Bi2Se2ClI (space group P3m1), Mg substituting for Bi (6-fold site), 1 in 8 | r2SCAN+D3(BJ) | computed largest eigenvalue gap in the neighborhood of the Fermi level 1.904 eV | computed HOMO-LUMO gap 0.000 eV
orthorhombic AlGa4P2As3 (space group Imm2, #44), Ge replacing As (site 2 of 3), on 1 of 15 sublattice sites | r2SCAN+SOC (remark: doubtful: it includes the strain energy of another functional's geometry) | substitution energy E_sub 1.86 eV
Co3Ru2, (100) thin film, around 11 Å thick, {211} surface in the parent cubic setting, substitutional Cu on the outermost Ru sites | DFT (PBEsol) (remark: doubtful) | net magnetic moment μ 0.39 Bohr magnetons per atom
HgZnS2 (space group Pna21), (100) surface, 10.2 Å film | r2SCAN+D4+SOC (remark: doubtful: it includes the strain energy of another functional's geometry) | surface energy γ 0.43 J m⁻²
orthorhombic Al4GaN5 (space group Immm, #71) | DFT (PBEsol) | B0 257 GPa
tetragonal NiCo2W (space group I-4m2, #119), (100) surface, slab thickness = 3.5 Å | EAM (force field) | surface energy γ 2.24 J m⁻²
trigonal SbSeCl (space group P3m1, #156), free-standing 2D crystal, 3 monolayers | HSE06+D3(BJ) | computed bandgap energy 0.32 eV
SrAu2SnSe2S2 (space group C2) | MVS | electron band mass 0.40 m0
Mg2SnZnO4 (space group Pmm2), Au substituting for Zn, 1 in 4 | r2SCAN+D3(BJ)-ATM | computed largest eigenvalue gap in the neighborhood of the Fermi level 0.688 eV | computed HOMO-LUMO gap 0.075 eV
monoclinic Mo4WS10 (space group Cm, #8), free-standing 2D crystal, 2 monolayers | r2SCAN+D3(BJ) | electron band mass 0.42 m0
tetragonal Ir12TiHf3 (space group P4/mmm, #123), neutral C interstitial, supercell of 32 atoms | DFT (r2SCAN) | maximum host-atom displacement 0.093 Å
Li2ZrO3 (space group Cmmm) | DFT (LDA) | volume 10.4 Å³ per atom
tetragonal AgPd2V (space group P4/mmm, #123), Pt replacing Pd, on 1 of 16 sublattice sites | AM05 | density of states within about 0.4 eV of the Fermi energy 0.869 states/eV per atom
In2PbMnCl6 (space group R-3) | MS0 | computed largest eigenvalue gap in the neighborhood of the Fermi level 2.416 eV | computed HOMO-LUMO gap 2.416 eV
cubic PbRa2TeO6 (space group Fm-3m, #225), (110) surface, slab thickness = 12.3 Å | MS-B86bl | computed bandgap energy 2.20 eV
rhombohedral Ta3HfC3 (space group R3m, #160), Nb replacing Ta (site 3 of 3), on 1 of 12 sublattice sites | r2SCAN+SOC (remark: doubtful: it includes the strain energy of another functional's geometry) | substitution energy E_sub 0.10 eV